According to r2SCAN+rVV10, a wurtzite-type Al₀.₆₇Sc₀.₃₃N(0001) capacitor with Ti-terminated TiN(111) electrodes at zero bias (8 cation planes thick, ordered alloy with zigzag chains of the rarer cation, rock-salt TiN strained to fit the film, abrupt single-domain model, polarized from bottom to top, with one N vacancy in the layer of cation plane 6 from the bottom, one per 55 Å², neutral cell, planes counted from the interface that the polarization points away from) (remark: not checked against measurements; the electrode is strained by up to 5.6%) has a change in band position relative to the Fermi level in cation plane 7 on introducing the defect of -0.50 eV and a change in band position relative to the Fermi level in cation plane 8 on introducing the defect of -0.24 eV.